When an inhibitor layer of (diethylamino)trimethylsilane (bound by SiMe3(NEt2) → SiC7H18N* + ½ H2) on Cu(111) (clean surface) (surface cell area 1.48 nm²) is calculated with optB88-vdW//r²SCAN+rVV10 (remark: r2SCAN+rVV10 missed its lab check on layers' densities and losses; this layer may not form), the differential adsorption reaction energy per molecule, 0 → 0.7 molecules/nm² (negative = exothermic) is -0.23 eV.

We ran rev-vdW-DF2//r²SCAN+rVV10 on an inhibitor layer of butanethiol (bound by BuSH + NH2* → C4H9S* + NH3) on (101) surface of α-cristobalite SiO2 at a coverage of 4.9 NH2 nm⁻² (surface cell area 1.63 nm²) (remark: r2SCAN+rVV10 missed its lab check on layers' densities and losses; the slab has a lower form; this layer may not form) and found that its differential adsorption reaction energy per molecule, 0 → 0.6 molecules/nm² (negative = exothermic) is -0.19 eV, its differential adsorption reaction energy per molecule, 0.6 → 1.2 molecules/nm² (negative = exothermic) is -0.21 eV, its differential adsorption reaction energy per molecule, 1.2 → 1.8 molecules/nm² (negative = exothermic) is -0.26 eV, its differential adsorption reaction energy per molecule, 1.8 → 2.5 molecules/nm² (negative = exothermic) is -0.11 eV, its differential adsorption reaction energy per molecule, 2.5 → 3.1 molecules/nm² (negative = exothermic) is -0.28 eV and its differential adsorption reaction energy per molecule, 3.1 → 3.7 molecules/nm² (negative = exothermic) is -0.27 eV.